Calculated properties

1. tetragonal iron digermanide (space group I4/mcm), under an applied pressure of 9 GPa: r²SCAN density of states within about 0.2 eV of the Fermi energy 0.334 states/eV per atom, spin polarisation of the electronic states near the Fermi level -3.28 %, maximum local spin moment 1.655 Bohr magnetons [experiment: FeGe2 (I4/mcm) at ambient pressure: ordered moment = 1 μB (for Fe, 4.2 K, approximate)]
2. FeGa2Te4 (space group P-42m), -2.4% uniaxial strain along [001]: HISS (remark: not the ground state) maximum local spin moment 3.662 Bohr magnetons, E_strained − E_unstrained 2.237 meV per atom, axial stress under uniaxial loading (tensile positive) -0.952 GPa
3. ScNi4Cu (space group F-43m), at 2 GPa: HISS volume per atom 12.1 Å³/atom
4. trigonal In4N2PAs (space group P3m1): r²SCAN-L density of states within about 0.2 eV of the Fermi energy 0.099 states/eV per atom
5. tetragonal IrNi2InB (space group P4/mmm): HSE K_0 207 GPa
6. tetragonal Al4C2SSe (space group I-4): r²SCAN a 5.094 angstrom, c lattice constant 9.738 angstrom, mass density 3.194 g cm⁻³, average nearest-neighbor distance 2.079 angstrom
7. cubic VPd3 (space group Pm-3m): r²SCAN (remark: not the ground state; without LO-TO splitting) highest optical phonon frequency at Γ 211 cm^-1
8. monoclinic silicon (space group C2/m): HSE computed bandgap 0.82 eV [experiment: Si (Fd-3m): band gap = 1.1 eV (bulk)]
9. Hf3Sn (space group Pm-3m): GGA-PBEsol mean magnitude of the group velocity on the Fermi surface 3.107 10⁵ m/s
10. cubic CdZnSc4O8 (space group F-43m): PET-OMAD-S (machine-learned potential) K_0 152 GPa
11. orthorhombic ordered V3Mo0.5W1.5 (space group Amm2): optB88-vdW density of states within about 0.4 eV of the Fermi energy 1.071 states/eV per atom
12. rhombohedral Pb2SbI (space group R-3m): r²SCAN a 4.635 angstrom, c lattice constant 23.55 angstrom, mass density 7.539 g cm⁻³, average nearest-neighbor distance 3.235 angstrom